## ilmenite CdSnO3 (R-3)
r2SCAN results
electrons per atom (filled shells, O 2p): 5.1
band centre from the valence band top (filled shells, O 2p): -1.91 eV

## Co8Cu (I4/mmm)
r2SCAN results
magnetic moment: 1.64 μB per atom